We ran DFT (PBEsol) on the Ru-Ir compound Ru₄Ir₅ [I4/mmm] and found that its volume is 13.7 Å^3/atom. When NbMoCo8Al2 [P3m1] is calculated with DFT (PBEsol), the cell parameter a is 4.641 angstrom, the length of lattice vector c is 7.515 angstrom, the mass per unit volume is 8.463 g/cm3 and the avg. NN distance r_NN is 2.407 angstrom.